Simulation summary

Compound; Space group; Case; Method; Remark; ΔE_sub [eV]
scheelite-type zirconium germanate; -; Sc on the Ge site, 1 in 8; DFT-PBEsol; -; -2.32
La3Pt8Ni; R-3m, rhombohedral; Y on the La site (20-fold site), 1 in 12; r2SCAN+SOC; doubtful: it includes the strain energy of another functional's geometry; 0.49